{"formula": "Y3Pd2Pt", "sg": "P21/m", "xc": "DFT-r2SCAN", "permittivity at 633 nm (ε1)": -1.5, "permittivity at 633 nm (ε2)": 15}
{"formula": "Mg2HfZrRh4", "sg": "P4/mmm", "xc": "DFT-r2SCAN", "permittivity at 633 nm (ε1)": -3.8, "permittivity at 633 nm (ε2)": 8.2}
{"formula": "Pd-Pt-Bi compound PdPt5Bi", "sg": "P4/mmm, #123", "xc": "DFT-r2SCAN", "permittivity at 633 nm (ε1)": -15, "permittivity at 633 nm (ε2)": 24}
{"formula": "Mg-Hf-Fe compound MgHfFe4", "sg": "F-43m, #216", "xc": "DFT-r2SCAN", "permittivity at 633 nm (ε1)": -2.6, "permittivity at 633 nm (ε2)": 20}
{"formula": "Er-Pt compound Er5Pt3", "sg": "P63/mcm, #193", "xc": "DFT-r2SCAN", "permittivity at 633 nm (ε1)": -3.6, "permittivity at 633 nm (ε2)": 20}
{"formula": "Ba2ZnGe2 (barium zinc germanide)", "sg": "C2/m, #12", "xc": "DFT-r2SCAN", "permittivity at 633 nm (ε1)": 7.7, "permittivity at 633 nm (ε2)": 14}
{"formula": "AgTiS2", "sg": "P63/mmc", "xc": "DFT-r2SCAN", "permittivity at 633 nm (ε1)": 2.4, "permittivity at 633 nm (ε2)": 7.4}
{"formula": "Y3Ni2B2N3", "sg": "I4/mmm", "xc": "DFT-r2SCAN", "permittivity at 633 nm (ε1)": 4.9, "permittivity at 633 nm (ε2)": 5.6}
{"formula": "Ta-Nb-Mo compound Ta2Nb3Mo2", "sg": "R-3m, #166", "xc": "DFT-r2SCAN", "permittivity at 633 nm (ε1)": -3.2, "permittivity at 633 nm (ε2)": 24}
{"formula": "AuSbO3", "sg": "C2/m, #12", "xc": "DFT-r2SCAN", "permittivity at 633 nm (ε1)": 5.0, "permittivity at 633 nm (ε2)": 0.12}
{"formula": "MgRuIrSi (magnesium ruthenium iridium silicide)", "sg": "F-43m, #216", "xc": "DFT-r2SCAN", "permittivity at 633 nm (ε1)": 5.1, "permittivity at 633 nm (ε2)": 6.6}
{"formula": "Sc2RuAuC (scandium ruthenium gold carbide)", "sg": "P4/mmm, #123", "xc": "DFT-r2SCAN", "permittivity at 633 nm (ε1)": -3.3, "permittivity at 633 nm (ε2)": 12}